Computed values

crystal; symmetry; case; functional; result
B1 Ba1 Cu2 P1; I4mm; -; vdW-DF; electronic density of states near the Fermi level (within about 0.2 eV) 0.433 states/eV per atom
B1 Ru3 Zr1; Pm-3m; -; PBEsol; "electronic density of states near the Fermi level (within about 0.2 eV) 0.539 states/eV per atom; Hill-averaged shear modulus GH 152.7 GPa; Hill-averaged Young's modulus 382.4 GPa; elastic stiffness coefficient c11 509.8 GPa; elastic stiffness coefficient c12 131.2 GPa; elastic stiffness coefficient c44 132.2 GPa"
ZnHf4InC2; P-6m2; on the lattice of MgHf4InC2; LDA; electronic density of states near the Fermi level (within about 0.2 eV) 0.514 states/eV per atom
Ag1 Cu2 Ta1; P-6m2; -; r2SCAN+SOC; "electronic density of states near the Fermi level (within about 0.2 eV) 0.520 states/eV per atom; ⟨vF⟩ 5.369 10⁵ m/s"
TiAl3; Pmmm; -; optB88-vdW; electronic density of states near the Fermi level (within about 0.2 eV) 0.527 states/eV per atom
Cr1 Cu1 Te4; P2/m; +3% biaxial strain in the (100) plane, other dimensions held; LDA; "electronic density of states near the Fermi level (within about 0.2 eV) 0.413 states/eV per atom; degree of spin polarisation around EF -29.45 %; maximum local spin moment 2.871 μ_B"
MgY3S; Pm-3m; -; HSE06; "electronic density of states near the Fermi level (within about 0.2 eV) 0.498 states/eV per atom; Hill-averaged shear modulus GH 42.37 GPa; Hill-averaged Young's modulus 103.6 GPa; elastic stiffness coefficient c11 147.5 GPa; elastic stiffness coefficient c12 19.49 GPa; elastic stiffness coefficient c44 31.95 GPa"
C2 Ge1 V4 Zn1; P-6m2; -; PBEsol; "electronic density of states near the Fermi level (within about 0.2 eV) 0.570 states/eV per atom; Hill-averaged shear modulus GH 116.9 GPa; Hill-averaged Young's modulus 289.8 GPa; elastic stiffness coefficient c11 340.7 GPa; elastic stiffness coefficient c12 99.87 GPa; elastic stiffness coefficient c13 122.5 GPa"
CsCl-type nickel monoaluminide; -; +3% shear strain between [110] and [001]; WC; "electronic density of states near the Fermi level (within about 0.2 eV) 0.414 states/eV per atom; ⟨vF⟩ 7.023 10⁵ m/s"
Al1 Rh3 Y2; R-3m; -; r2SCAN; "electronic density of states near the Fermi level (within about 0.2 eV) 0.423 states/eV per atom; direction-averaged Drude plasma frequency 4.105 eV; in-plane Drude plasma frequency 3.416 eV; c-axis Drude plasma frequency 5.216 eV; ρ0λ averaged over transport directions 16.14 10⁻¹⁶ Ω m²; basal-plane ρλ 21.05 10⁻¹⁶ Ω m²"
Fe2 Gd2 Mn1; Immm; at 2.5 GPa; PBEsol+SOC; "electronic density of states near the Fermi level (within about 0.2 eV) 1.097 states/eV per atom; maximum local spin moment 6.855 μ_B; largest orbital moment magnitude on any atom 0.021 μ_B"
In1 Sb1 Sn1; P3m1; -; HSEsol; "electronic density of states near the Fermi level (within about 0.2 eV) 0.336 states/eV per atom; ⟨vF⟩ 10.27 10⁵ m/s; Hill-averaged shear modulus GH 26.70 GPa; Hill-averaged Young's modulus 66.60 GPa; elastic stiffness coefficient c11 82.94 GPa; elastic stiffness coefficient c12 16.53 GPa"
LaPdZnGe2; I-4m2; -; PBEsol; electronic density of states near the Fermi level (within about 0.2 eV) 0.249 states/eV per atom
Ag1 In1 Mg1 Si1; Cm; -; PBEsol; "electronic density of states near the Fermi level (within about 0.2 eV) 0.337 states/eV per atom; ⟨vF⟩ 5.919 10⁵ m/s; direction-averaged Drude plasma frequency 4.740 eV; ρ0λ averaged over transport directions 16.87 10⁻¹⁶ Ω m²"
Co1 Mn2 Zn1; P4mm; -; LDA; "electronic density of states near the Fermi level (within about 0.2 eV) 1.345 states/eV per atom; ⟨vF⟩ 1.501 10⁵ m/s; degree of spin polarisation around EF -18.17 %; maximum local spin moment 3.571 μ_B"
Pb1 Si1 Sn1 Sr2; Pm; -2.4% biaxial strain in the (010) plane; r2SCAN+SOC; "electronic density of states near the Fermi level (within about 0.2 eV) 0.309 states/eV per atom; elastic strain energy 11.05 meV atom⁻¹; average of the two in-plane principal stresses (tension taken as positive) -2.417 GPa"
Nb5Ga; Cmmm; -; PBEsol; electronic density of states near the Fermi level (within about 0.2 eV) 0.851 states/eV per atom
Lu3 N4 Nb1; Cmmm; on the lattice of Sc3NbN4; r2SCAN; electronic density of states near the Fermi level (within about 0.2 eV) 0.210 states/eV per atom
As1 In3 P2; P-3m1; +1% uniaxial strain along [0001], other dimensions held; r2SCAN; "electronic density of states near the Fermi level (within about 0.2 eV) 0.454 states/eV per atom; direction-averaged Drude plasma frequency 5.720 eV; in-plane Drude plasma frequency 5.827 eV; c-axis Drude plasma frequency 5.501 eV; ρ0λ averaged over transport directions 12.20 10⁻¹⁶ Ω m²; basal-plane ρλ 11.91 10⁻¹⁶ Ω m²"
Ag6 Al1; C2/m; -; r2SCAN; electronic density of states near the Fermi level (within about 0.2 eV) 0.272 states/eV per atom
Ge2 S1 Se3; Pm; -; LDA; electronic density of states near the Fermi level (within about 0.2 eV) 0.280 states/eV per atom
Cd1 Ga1 Ir2; P4/mmm; -; r2SCAN+SOC; electronic density of states near the Fermi level (within about 0.2 eV) 0.304 states/eV per atom
3R-NbSe2; R3m; -1.5% uniaxial strain along [11-20], other dimensions held; LDA; "electronic density of states near the Fermi level (within about 0.2 eV) 0.855 states/eV per atom; ⟨vF⟩ 2.687 10⁵ m/s; elastic strain energy 2.602 meV atom⁻¹; axial stress under uniaxial loading (tensile positive) -2.466 GPa"
YRu2P2; I4/mmm; on the lattice of ScRu2P2; r2SCAN+rVV10; electronic density of states near the Fermi level (within about 0.2 eV) 0.336 states/eV per atom